Computed values

Calculations on a neutral Rh antisite on the Sn site in SnRh2Cr (space group I4/mmm) (32-atom host supercell, chemical potentials taken from the elemental phases) with AM05 (remark: doubtful: it includes the strain energy of another functional's geometry) yield an E_form of 1.95 eV.